DFT results

- Ca3Ag4Pb2 (P-6m2): DFT (r2SCAN) total magnetic moment per atom 0.00 Bohr magnetons per atom
- Ta4NiP (P4/mcc): r2SCAN+rVV10 computed band-gap energy 0.00 eV
- Li4Cr2TcO7 (Cm): r2SCAN+rVV10 crystal density 4.68 g cm⁻³, E_hull (compound itself excluded from the hull) 21 meV per atom, cohesive energy 5.16 eV/atom
- chromous orthosilicate (Cr2SiO4) (Fddd): r2SCAN+rVV10 heat of formation -2.38 eV/atom
- sodium chromate(VI) (Na2CrO4) (Cmcm): DFT (r2SCAN) computed lowest direct bandgap 3.12 eV
- FeSI (I212121): r2SCAN+rVV10 computed lowest direct bandgap 1.13 eV
- CsRbKP (P-3m1): DFT (r2SCAN) crystal density 2.98 g cm⁻³, E_hull (compound itself excluded from the hull) 0 meV per atom, cohesive energy 1.74 eV/atom
- MnI2Cl4 (I-4): r2SCAN+U crystal density 1.87 g cm⁻³, E_hull (compound itself excluded from the hull) 105 meV per atom
- zirconium nitride fluoride (ZrNF) (R-3m): DFT (r2SCAN) mean atomic volume 11.8 Å³/atom
- cobaltous fluoride (CoF2) (Pa-3): r2SCAN+U fit to orders spin-wave bandwidth (total-energy mapping method) 10 meV, Curie–Weiss temperature Θ_CW from exchange parameters fitted to magnetic orderings -85 K, mean-field Néel temperature T_N from energy mapping 29 K [experiment: CoF2 (tetragonal, P42/mnm): Curie-Weiss temperature -50 K]
- TlSe-type In0.5Ga0.5Te: DFT (r2SCAN) crystal density 5.90 g cm⁻³, E_hull (compound itself excluded from the hull) 103 meV per atom, cohesive energy 2.80 eV/atom
- ordered YSb0.5As0.5 (I41/amd): r2SCAN+rVV10 mean atomic volume 27.1 Å³/atom
- B2 ScCd (Pm-3m): DFT (r2SCAN) bulk modulus K 74 GPa
- Ni2Mn3F10 (C2/m), transition: Curie: r2SCAN+U fit to orders Curie–Weiss temperature Θ_CW from exchange parameters fitted to magnetic orderings -46 K, spin-wave bandwidth (total-energy mapping method) 27 meV, spin-wave stiffness constant from a fit to the energies of magnetic configurations 39 meV Å²
- rock-salt manganous oxide: r2SCAN+U fit to orders spin-wave bandwidth (total-energy mapping method) 26 meV, Curie–Weiss temperature Θ_CW from exchange parameters fitted to magnetic orderings -407 K, spin-wave velocity (total-energy mapping) 10.1 km s⁻¹, mean-field Néel temperature T_N from energy mapping 147 K [experiment: Curie-Weiss temperature -610 K (fcc)]
- MgTeO3 (P63mc): DFT-PBE heat of formation -1.71 eV/atom
- Sc2FeAlSi (Pmc21): DFT (r2SCAN) total magnetic moment per atom 0.26 Bohr magnetons per atom
- Fe3Pt (R-3m), transition: Curie: PBE linear response, mean field mean-field Curie temperature from linear-response theory 1635 K
- germanium(IV) oxide (GeO2) (P-31m): rev-vdW-DF2 exfoliation energy 13.6 meV/Å²
- Mn2FeCl6 (Pnnm): r2SCAN+U crystal density 3.14 g cm⁻³, E_hull (compound itself excluded from the hull) 19 meV per atom
- AmIn (P4/mmm): DFT (r2SCAN) crystal density 10.15 g cm⁻³, cohesive energy 2.80 eV/atom, total density of states (TDOS) at E_F 1.01 per eV per atom
- CsGeBr2F (Cm): DFT (r2SCAN) mean atomic volume 33.1 Å³/atom
- PbSb2O6-type strontium metaantimonate (P-31m): hybrid DFT (HSE06) HSE06 bulk modulus 102 GPa, elastic shear modulus μ at the HSE06 level 51 GPa, elastic modulus E at the HSE06 level 130 GPa
- MgVO3 (P-1): r2SCAN+rVV10 computed lowest direct bandgap 0.86 eV